We ran PET-OMat-S (machine-learned potential) on Al5P2As3 (R3m) and found that its VRH shear modulus G is 41.97 GPa, its VRH Young's modulus is 105.5 GPa, its stiffness matrix element C11 is 135.7 GPa, its stiffness matrix element C12 is 44.56 GPa, its stiffness matrix element C13 is 36.38 GPa and its stiffness matrix element C33 is 145.7 GPa.
When CsAu3Se2 (P-3m1) is calculated with DFT-PBE, the VRH shear modulus G is 2.81 GPa, the VRH Young's modulus is 7.43 GPa, the stiffness matrix element C11 is 12.28 GPa, the stiffness matrix element C12 is 5.98 GPa and the stiffness matrix element C13 is 5.46 GPa.